DFT results

1. Ru2MgBaGe2 (#99): DFT (r2SCAN) reflection dip wavelength λ_dip 400 nm, dip reflectivity R_dip 33 %